- B1 holmium antimonide: PBEsol, quasi-harmonic to first order mean linear CTE (300–1000 K, PBEsol) 10.3 ppm/K, αL (directional mean, 300 K, PBEsol) 10.1 ppm/K, thermodynamic Gruneisen parameter γth from PBEsol at T = 300 K 1.40, αV BT (300 K, PBEsol) 2.02 MPa/K
- Pa3P4 [I-43d]: PBEsol, quasi-harmonic to first order mean linear CTE (300–1000 K, PBEsol) 8.2 ppm/K, αL (directional mean, 300 K, PBEsol) 7.3 ppm/K, thermodynamic Gruneisen parameter γth from PBEsol at T = 300 K 1.53, αV BT (300 K, PBEsol) 3.06 MPa/K
- D024 TiPd3: PBEsol, quasi-harmonic to first order mean linear CTE (300–1000 K, PBEsol) 10.7 ppm/K, αL (directional mean, 300 K, PBEsol) 10.3 ppm/K, thermodynamic Gruneisen parameter γth from PBEsol at T = 300 K 2.31, αV BT (300 K, PBEsol) 6.29 MPa/K
- La5Ru3Al2 [#199]: PBEsol, quasi-harmonic to first order mean linear CTE (300–1000 K, PBEsol) 10.5 ppm/K, αL (directional mean, 300 K, PBEsol) 10.2 ppm/K, thermodynamic Gruneisen parameter γth from PBEsol at T = 300 K 1.36, αV BT (300 K, PBEsol) 2.33 MPa/K
- Li2BiSe2Br [#160]: PBEsol, quasi-harmonic to first order mean linear CTE (300–1000 K, PBEsol) 19.1 ppm/K, αL (directional mean, 300 K, PBEsol) 17.7 ppm/K, thermodynamic Gruneisen parameter γth from PBEsol at T = 300 K 1.01, αV BT (300 K, PBEsol) 1.53 MPa/K
- Sm2SbN [#129]: PBEsol, quasi-harmonic to first order mean linear CTE (300–1000 K, PBEsol) 9.7 ppm/K, αL (directional mean, 300 K, PBEsol) 9.3 ppm/K, thermodynamic Gruneisen parameter γth from PBEsol at T = 300 K 1.29
- PrRuBN [#129]: PBEsol, quasi-harmonic to first order mean linear CTE (300–1000 K, PBEsol) 8.9 ppm/K, αL (directional mean, 300 K, PBEsol) 7.8 ppm/K, thermodynamic Gruneisen parameter γth from PBEsol at T = 300 K 1.78, αV BT (300 K, PBEsol) 4.45 MPa/K
- Yb2Ag7 [#63]: PBEsol, quasi-harmonic to first order mean linear CTE (300–1000 K, PBEsol) 17.5 ppm/K, αL (directional mean, 300 K, PBEsol) 17.2 ppm/K, thermodynamic Gruneisen parameter γth from PBEsol at T = 300 K 2.03, αV BT (300 K, PBEsol) 4.32 MPa/K